vdW-DF2 gives MeNH2 adsorbed on bare NiAl(110) (non-dissociative adsorption, θ = 1.08 nm⁻²) a shortest N_ads–Al_surf bond distance of 2.14 Å.

r²SCAN+rVV10 gives Mo(NMe2)4 adsorbed on amorphous Al2O3 with 7.2 OH per nm² (non-dissociative adsorption, θ = 0.90 nm⁻²) (remark: one small patch, and a learned potential made the glass; the surface is metastable, as it has a lower form; at best metastable, as a reacted form is lower in r2SCAN+rVV10) a shortest N_ads–Al_surf bond distance of 1.99 Å, a closest H···N hydrogen-bonding contact, surface O-H as donor of 2.13 Å, a maximum change in Mo–N bond length upon adsorption of 0.235 Å and a maximum change in C–N bond length upon adsorption of 0.026 Å.

rev-vdW-DF2 predicts that N(CH3)2 adsorbed on the Al/Rh-terminated RhAl(110) surface has a smallest bond length between N of the adsorbate and Al of the surface of 1.95 Å, a smallest bond length between N of the adsorbate and Rh of the surface of 2.28 Å, a longest carbon-hydrogen bond length in the adsorbate of 1.12 Å and an internal C-N bond length of the adsorbate of 1.47 Å.

rev-vdW-DF2 predicts that N(CH3)3 on Al-terminated Al3Ta(110) has a smallest bond length between N of the adsorbate and Al of the surface of 2.19 Å and an internal C-N bond length of the adsorbate of 1.48 Å.